We ran vdW-DF2 on Au8InPd2Sn in P-1 and found that its density of states within about 0.4 eV of the Fermi level is 0.316 states/eV per atom. When CoMnRu2 in I4/mmm is calculated with PBEsol (remark: not the ground state), the bulk modulus is 285 GPa.